| Formula | System | Functional | Result |
|---|---|---|---|
| gaseous TeH(NMe2)⁺ | doublet, cation of: (dimethylamido)hydridotellurium | ωB97X-D3(BJ) | Te–H distance (center to ligand) 1.651 Å; tellurium–nitrogen distance 1.953 Å; bond angle ∠(H–Te–N) 93 deg |
| gaseous TeH(OSiMe3)⁻ | doublet, anion of: hydrido(trimethylsiloxo)tellurium | ωB97X-D3(BJ) | Te–H distance (center to ligand) 1.652 Å; tellurium–oxygen distance 2.466 Å; bond angle ∠(H–Te–O) 80 deg |